Simulation summary

DD-PBE0 on HSE06 geometries run on monoclinic HfO₂, nearest-neighbor Lu_Hf–Ti_Hf pair, charge 0, spin 1/2, about C1 symmetry finished: combined contribution of all hafnium atoms to the net spin magnetisation = -0.02 electrons, combined contribution of all lutetium atoms to the net spin magnetisation = 0.00 electrons, combined contribution of all oxygen atoms to the net spin magnetisation = 1.06 electrons, combined contribution of all titanium atoms to the net spin magnetisation = -0.03 electrons
LAK on r2SCAN geometries run on amorphous In-Ga mixed oxide with a molar In-to-Ga ratio of 1:1, Ga atom (bonded to 5 O at 1.83 to 2.10 Å), defect-free, quenched sample 6 (remark: such values missed their lab check; a learned potential made the glass; the sign means little, as η is near 1) finished: C_Q(⁷¹Ga) = -23.3 MHz
r2SCAN run on hexagonal GaN, nearest-neighbor Li_Ga–Hᵢ pair, charge -1, atom: Li with 1 H at 1.81 Å, 3 N at 1.92 Å and 3 Ga at 2.66 Å, part of the defect finished: net Bader charge on Li in the ground state = 0.82 e
r2SCAN+rVV10 run on a single Ti adatom on W(110) under 3% of biaxial tension finished: shortest distance to an W atom at the most stable adsorption site = 2.56 Å, perpendicular height over the clean surface's highest atom, in the most favorable site = 1.95 Å, atoms-in-molecules (AIM) charge at the lowest-energy site = 0.81 e, absolute Hirshfeld spin moment of the adatom at its most stable site = 1.20 μB
HSE06 run on substitutional nitrogen (N_O) with additional hydrogen near the a-SiO₂/a-InGaZnO₄ heterointerface, 6.3 Å into the amorphous InGaZnO4 from interface 2 (remark: one site in one model) finished: net spin magnetic moment in charge state +2 = 0.00 μB
HSE06 run on zinc-blende GaP [F-43m], Mg on Ga's site next to a vacancy of P, charge -3, spin 1/2, about Cs symmetry, nucleus: P with 4 Ga at 2.36 to 2.38 Å, 6.27 Å from the atom with the most spin, mean of 2 alike (remark: the isotropic part lacks core polarization) finished: isotropic ³¹P hyperfine coupling constant = 39.6 MHz, ³¹P anisotropic hyperfine coupling constant b (A∥ = a + 2b) = 6.54 MHz
r2SCAN run on Ru at the Mo(110)/N-terminated wurtzite AlN(0001̄) coincidence interface, one solute atom per 0.84 nm², matched at 6:5 surface cells, rotated by 19.5°, AlN strained by 1.4% and -0.6% (remark: not checked against measurements; an idealized interface, with no sites tried inside the AlN; includes a transfer of charge that parted faces wouldn't have) finished: surface segregation energy, substitutional solute in bulk Mo to the AlN fracture surface, negative if bound = -0.17 eV
RPBE//rev-vdW-DF2 run on Si₃H₈* dissociation into SiH₃SiH₂SiH₂* and H* on Si-terminated NbSi₂(101̄2) with 16.3 preadsorbed F atoms per nm², 1.53 nm² cell (remark: the layer has a lower arrangement that the search missed; the barrier may be far too high, as the path may not begin at the reactant's lowest pose; the surface itself rearranges; counts from the reactant's rearranged layer; the top may be too high, as its layer is in a higher form than the reactant's; may include a further rebuilding of the surface) finished: apparent activation energy relative to the gas-phase reactant = 3.06 eV
r2SCAN with HSE06 band edges run on YAG (Y3Al5O12) [Ia-3d], Fe on Al's site, on the 24d site with 4 O neighbours at a mean 1.77 Å (remark: the carriers may be the host's own; a charge may not be stable; this method missed its lab check) finished: maximum stable charge state = 3 e
r2SCAN with semicore states run on amorphous Ga-Zn oxide (Ga:Zn = 1:1), O atom (bonded to 1 Ga and 2 Zn at 1.82 to 1.95 Å) (the highest in coupling of 3 such), defect-free, quenched sample 5 (remark: such values missed their lab check; a learned potential made the glass) finished: oxygen-17 quadrupolar coupling C_Q = 4.97 MHz
LC-ωPBE-D3(BJ)/SMD//B3LYP-D4 run on aqueous cleavage of the Ge-O bond of Ge(OH)3-OSiH3 (a cluster model of SiGe's oxide) by oxalic acid, 3 further explicit waters, etchant at 1 mol/L, associative path (remark: this method missed its lab check) finished: maximum Gibbs energy rise from the reactants or any minimum to a later transition state at 25 °C = 54.8 kJ mol⁻¹, log10 of the Eyring rate constant per bond (s⁻¹) at 25 °C and 1 M etchant = 3.2
RPBE on rescaled rev-vdW-DF2 geometries run on ferromagnetic Ni(111) slab with one Nb-for-Ni substitution 4.0 Å below the surface (remark: the same calculation in rev-vdW-DF2 missed its lab check on pure metals) finished: energy to replace one nickel atom with niobium, using solid niobium and ferromagnetic solid nickel as reservoirs = -0.67 eV
harmonic transition-state theory on optB88-vdW//rev-vdW-DF2 run on the reaction HCHO* → HCO* + H* on Ir(111) precovered with 7.8 Cl per nm², 1.03 nm² cell (remark: the same calculation in rev-vdW-DF2 missed its lab check on clean surfaces' barriers; the layer rearranges into a higher form than its reference, and a lower one may exist; the search may have missed a lower arrangement of the layer; any barrier to entering the layer is left out) finished: log₁₀ of the reaction probability per gas-surface collision at 300 °C, without blocking by the layer = -4.4
rev-vdW-DF2 run on amorphous InGaZnO4 with 6.9 OH per nm², band of the bend of OH bonded to Ga (the higher in wavenumber of 2 such; one mode per cell) at the reacting site after the step O-GaMe2* + H2O → O-GaMe(OH)* + CH4 (earlier: GaMe3 binds at O-H and loses Me as CH4), 1.2 nm² cell (remark: such values missed their lab check in r2SCAN+rVV10; one small patch, and a learned potential made the glass; the product may have lower forms) finished: harmonic vibrational frequency = 919 cm-1
rev-vdW-DF2//r2SCAN+rVV10 run on CoO in its bulk form [Fm-3m], etch reaction CoO(s) + 2 HCl(g) + 2 pyridine(g) → CoCl2(py)2(g) + H2O(g) (py = pyridine) (remark: only r2SCAN+rVV10 has a lab check's verdict) finished: overall ΔE per removed atom = -2.01 eV
DD-r2SCAN run on Hf1 O4 Zr1 [Pc], nearest-neighbor F_O–Hᵢ pair, on the O site with 1 Hf + 2 Zr neighbours at a mean 2.11 Å, net spin 0 μB at charge +2 and 1 μB at charge +1 (remark: one charge is never the lowest (negative U); the pair isn't bound at some charges) finished: (2+/+) thermodynamic transition level above the valence band edge = 5.54 eV, (2+/+) thermodynamic transition level below the conduction band edge = 0.80 eV
DD-RSH-CAM run on luzonite Ga3AlAs4 [P-43m], Pb on Al's site, an ordered alloy (remark: spin-orbit coupling matters here, and is left out; a charge may not be stable; this method missed its lab check) finished: (+/0) thermodynamic transition level above the valence band edge = 1.52 eV, (+/0) thermodynamic transition level below the conduction band edge = 0.37 eV, (0/−) thermodynamic transition level above the valence band edge = 1.75 eV, (0/−) thermodynamic transition level below the conduction band edge = 0.14 eV
rev-vdW-DF2 run on CpZr(NMe2)3 adsorbed on clean Ti(0001), coverage 0.84 per nm², intact (remark: the program warned about an electronic state; partly dissociated, with a bond stretched by over 18%; at best metastable, as a reacted form is lower in r2SCAN+rVV10) finished: shortest bond length between an Zr atom of the adsorbate and an Ti atom of the surface = 2.79 Å
r2SCAN run on FE o-phase ZrO₂ (Pca2_1) containing clusters of adjacent substitutional Al atoms (12.5% of cations) and compensating O vacancies (3.12% of O sites), stress-free, Zr28Al4O62 cell, single domain, axis 1 the long one and 3 along the polarization as counted from fluorite (remark: not checked against measurements) finished: piezoelectric stress coefficient e33 = -2.10 C/m², piezoelectric stress coefficient e31 = -1.48 C/m², piezoelectric stress coefficient e32 = -2.33 C/m², piezoelectric stress coefficient e15 = -0.09 C/m², piezoelectric stress coefficient e24 = 0.62 C/m²
r2SCAN with semicore states run on amorphous oxide with a metal composition of In:Ga:Zn = 10:1:1, O atom (bonded to 2 In and 1 Ga at 1.84 to 2.24 Å), defect-free, quenched sample 7 (remark: such values missed their lab check; a learned potential made the glass) finished: oxygen-17 quadrupolar coupling C_Q = 5.02 MHz
transition-state theory on r2SCAN+rVV10 run on single Mo adatom on 1.5%-biaxially-tensile-strained monolayer WSe₂ (remark: this method missed its lab check on barriers) finished: rate constant k_hop(25 °C) per path, easiest direction = 7.5e+10 s⁻¹
r2SCAN on HSE06 geometries run on rutile GeO2 [P42/mnm], Fe on Ge's site, charge -1, spin 5/2, about D2h symmetry, nucleus: Ge with 6 O at 1.83 to 1.92 Å, 3.44 Å from the atom with the most spin, mean of 4 alike (remark: the isotropic part lacks core polarization) finished: ⁷³Ge Fermi contact hyperfine interaction = -0.97 MHz, ⁷³Ge dipolar hyperfine constant T (A∥ = a_iso + 2T) = -0.10 MHz
HSE06-D3(BJ)//r2SCAN+rVV10 run on α-cristobalite SiO₂(101) with single silanols (one OH per surface Si) at 4.9 per nm², reaction O-Ga(NMe2)2* + H → O-Ga(NMe2)(NMeCH2)* + H2 (hydrogen abstraction by a radical; following O-H* + Ga(NMe2)3 → O-Ga(NMe2)2* + HNMe2; the grafted Ga is bonded to one O and one OH of the surface), 1.63 nm² cell (remark: not checked against measurements) finished: surface reaction barrier from the adsorbed reactant, E_act = 0.05 eV, transition-state energy relative to the separated reactants = 0.10 eV, reverse barrier from the adsorbed products = 0.56 eV
r2SCAN+rVV10 run on SiH2(NHtBu)2 adsorbed on bare Si0.5Ge0.5(100), with buckled dimers (p(2×2)), coverage 0.41 per nm², intact (remark: one random arrangement of the alloy; at best metastable, as a reacted form is lower in r2SCAN+rVV10) finished: shortest bond length between an N atom of the adsorbate and an Si atom of the surface = 1.96 Å, largest Δd(Si-N) on adsorption = 0.165 Å, largest Δd(C-N) on adsorption = 0.080 Å, largest Δd(Si-H) on adsorption = -0.018 Å
optB86b-vdW on r2SCAN geometries run on hexagonal Pd2 Si1 [P6̄2m], Ca diffusing by the vacancy mechanism, on Pd's site, paired with a vacancy of Pd (remark: not checked against measurements; activation energies built on it missed their lab check) finished: migration barrier within the (001) plane = 1.09 eV, upper bound on the 3D migration barrier = 2.02 eV, highest saddle-point energy for solute jumps, relative to the most stable solute–vacancy pair = 0.50 eV
rev-vdW-DF2 run on Co(0001) (clean surface), ordered monolayer of the carboxylic acid C13H23F3O2 (R-COOH → RCOO* + ½ H2, R = 12,12,12-trifluorododecyl), 4.76 molecules per nm², 1 per cell (remark: this kind of calculation missed its lab check) finished: d_SAM (top uncoated-surface atom to top adsorbate atom, excl. H) = 16.7 Å
PBEsol ΔSCF on r2SCAN+rVV10 geometries run on adsorbate-free (111) surface of CoSi₂ with Si/Co/Si as its top three atomic layers, surface Si atom (bonded to 3 Co and 2 Si, and to N of the adsorbate; 0.1 Å above the adsorbate-free surface's top heavy atom; one of 3 alike) beside intact adsorbed ZrCp(NMe2)3, coverage 0.91 per nm² (remark: its lab check passed, but had no case like this; partly dissociated, with a bond stretched by over 18%) finished: Si 2p3/2 BE (vs. EF, one-point calibration to experiment) = 99.55 eV, binding energy offset of the silicon 2p3/2 photoemission peak from the substrate's own peak = -0.02 eV
HSE06 run on h-BN [P63/mmc], B on N's site next to Mg on B's site, at the measured lattice, charge 0, spin 1/2, about C1 symmetry, nucleus: B with 2 N at 1.42 to 1.47 Å and 1 B at 1.61 Å, 1.61 Å from the atom with the most spin, mean of 2 alike (remark: in a test radical the isotropic part was over 25% off the all-electron value) finished: smallest-magnitude ¹¹B A-tensor principal component = -15.7 MHz, intermediate-magnitude principal value of the ¹¹B hyperfine tensor = -24.7 MHz, boron-11 HFC principal value (largest in magnitude) = -27.1 MHz, core contribution to A_iso(¹¹B) = -2.14 MHz
transition-state theory with Eckart tunneling on ωB97M-V//ωB97X-D3(BJ) run on gas-phase ligand exchange Ir(acac)(cod) + Al(CH3)2Cl → Ir(cod)Cl + Al(acac)(CH3)2, acac: acetylacetonate, cod: 1,5-cyclooctadiene (remark: not checked against measurements; in ωB97M-V at 300 °C it's limited by collisions, so only an upper bound; one step's saddle wasn't found in DFT; overstated, as the saddle lies below the reactants; the pair may be trapped as a complex) finished: log10(k∞/cm³ molecule⁻¹ s⁻¹) at 100 °C = -9.6, log10(k∞/cm³ molecule⁻¹ s⁻¹) at 200 °C = -9.5, log10(k∞/cm³ molecule⁻¹ s⁻¹) at 300 °C = -9.7, log10(k∞/cm³ molecule⁻¹ s⁻¹) at 400 °C = -10.3
ωB97M-V//ωB97X-D3(BJ) run on gas-phase dissociative ionization e⁻ + SeMe(OSiMe3) → SeMe + OSiMe3⁺ (rearranged) + 2 e⁻ (remark: not checked against measurements) finished: thermochemical threshold at 0 K = 8.71 eV
G0W0@ωB97X-D3(BJ)//ωB97X-D3(BJ) run on gaseous MgCpH, name: (cyclopentadienyl)hydridomagnesium finished: EB of occupied level 1 (numbered from the HOMO, degenerate levels grouped) = 9.1 eV
HSE06 on r2SCAN geometries run on excess Ti atom in non-crystalline Si₄O₅N₂, charge 0, mean over cells (remark: not checked against measurements; a learned potential made the glass; an electronic state is unsure) finished: diffusion barrier for 10 Å of travel starting at the global-minimum site = 3.00 eV